Crystal  Space group  Method  Calculated density [g cm⁻³]  Formation energy ΔE<sub>cp</sub> relative to the most competing phases [meV per atom]  Atomization energy per atom [eV per atom]
orthorhombic NbLiN<sub>2</sub>  Pnma  r²SCAN  4.50  -46  5.53